compound	symmetry	case	theory	enthalpy of formation [eV/atom]
Fe9ZnGe2	I4/mmm, no. 139	-	DFT (r2SCAN)	0.0
TlCu2Se3	Cc, no. 9	-	hybrid DFT (HSE06)	-0.2
MgP2	P6_3/mmc, no. 194	spin-paired calculation	optB86b-vdW	-0.1
Gd3CuO6	Ia-3	-	r²SCAN+U	-2.8
SnAsN3	P2_1, no. 4	-	hybrid DFT (HSE06)	0.5
MgHfN2	I41/amd	-	r²SCAN+rVV10	-1.8
In7GaO12	C2/c	-	hybrid DFT (HSE06)	-1.7
Cu2Ga2SeS3	C2, no. 5	-	DFT (r2SCAN)	-0.7
InSbSe	Pm	-	r²SCAN+rVV10	-0.4
RbAuTe	P6_3/mmc, no. 194	-	r²SCAN+rVV10	-0.7
Lu4As2O9	P1, no. 1	-	r²SCANh	-2.9
SrCuSbOSe2	P21/m	-	r²SCAN+rVV10	-1.3
CeFe3(BO3)4	R32	-	r²SCAN+U	-2.5
BaCuSeF	P4/nmm, no. 129	-	hybrid DFT (HSE06)	-2.2
SrLuCuS3	Cmcm, no. 63	-	r²SCAN+rVV10	-1.9
KNi2Ga9	P6/mmm, no. 191	-	DFT (r2SCAN)	-0.2